Computed values

When ordered Ge0.5Sn2.5N4 (No. 6) is calculated with PET-MAD-S 1.6 (machine-learned potential), the E_f is 0.17 eV atom⁻¹.
When Pb2CGe (P-4m2) is calculated with PBE, the E_f is 1.03 eV atom⁻¹.
When SnMoTe4 (No. 10) is calculated with PET-MAD-S 1.6 (machine-learned potential) (remark: doubtful: it includes the strain energy of another functional's geometry), the E_f is -0.12 eV atom⁻¹.
When bismuth scandate (No. 160) is calculated with PBE, the E_f is -2.33 eV atom⁻¹.
When SnMoS2Se2 (No. 187) is calculated with PET-OMat-S (machine-learned potential) (remark: doubtful: it includes the strain energy of another functional's geometry), the E_f is -0.32 eV atom⁻¹.
When Ca3LaGe8 (P-4m2) is calculated with optB88-vdW, the E_f is -0.46 eV atom⁻¹.
When PdTiGe2 (No. 25) is calculated with PBEsol, the E_f is -0.45 eV atom⁻¹.
Experimentally, ScN (Fm-3m) has a formation enthalpy of -75 kcal/mol (298 K). We ran rev-vdW-DF2 on scandium nitride (No. 194) and found that its E_f is -1.87 eV atom⁻¹.
When Cu3Ni2 (No. 123) is calculated with PBE (remark: doubtful), the E_f is 0.03 eV atom⁻¹.
When AgPtCu2Al8 (No. 21) is calculated with PBEsol (remark: doubtful: it includes the strain energy of another functional's geometry), the E_f is -0.26 eV atom⁻¹.
When ordered Hg0.5Zn0.5Te (No. 186) is calculated with PBE, the E_f is -0.29 eV atom⁻¹.
We ran r2SCAN on AlInO3 (R3c) (remark: doubtful: it includes the strain energy of another functional's geometry) and found that its E_f is -2.57 eV atom⁻¹.
When Pt3In7 (Im-3m) is calculated with PET-OMAD-S (machine-learned potential), the E_f is -0.44 eV atom⁻¹.
When RuNi3SiGe3 (No. 6) is calculated with optB86b-vdW (remark: doubtful: it includes the strain energy of another functional's geometry), the E_f is -0.36 eV atom⁻¹.
When Sn3Ge2Pb9 (No. 160) is calculated with PBE, the E_f is 0.22 eV atom⁻¹.
We ran PBE on Dy2CoGa8 (No. 123) and found that its E_f is -0.49 eV atom⁻¹.
When Ni3PdIn2 (I4mm) is calculated with r2SCAN (remark: doubtful: it includes the strain energy of another functional's geometry), the E_f is -0.12 eV atom⁻¹.
We ran MACE-MPA-0 (machine-learned potential) on Pb2CaTa3O9 (P4/mmm) and found that its E_f is -2.47 eV atom⁻¹.
When ordered NiGe0.5Si0.5 (No. 26) is calculated with PBEsol, the E_f is -0.47 eV atom⁻¹.
We ran LAK on BaSrHfZrO6 (F-43m) and found that its E_f is -3.69 eV atom⁻¹.
When RuCoNiSi6 (No. 107) is calculated with r2SCAN (remark: doubtful: it includes the strain energy of another functional's geometry), the E_f is -0.37 eV atom⁻¹.
When L10 NiFe is calculated with PBEsol, the E_f is -0.06 eV atom⁻¹.
When Li2CrTe2 (No. 115) is calculated with PBE, the E_f is -0.54 eV atom⁻¹.
When TaSi2C3 (P3m1) is calculated with PET-MAD-S 1.6 (machine-learned potential), the E_f is -0.13 eV atom⁻¹.